BaTiO$_3$ (Amm2, #38), lutetium substituting for barium (LuBa), 12.5% Lu
functional: r2SCAN
computed widest gap near the Fermi level: 2.616 eV
computed gap between filled and empty levels: 0.000 eV
expt.: undoped BaTiO3 (P4mm): band gap 3.1 eV (single crystal)

Ca$_2$Ir$_4$ZnSi$_3$ (P$\bar{4}$m2, #115), arsenic substituting for silicon (AsSi) (4-fold site), 1 in 9
functional: PET-OMAD-S (machine-learned potential)
substitution energy: 0.52 eV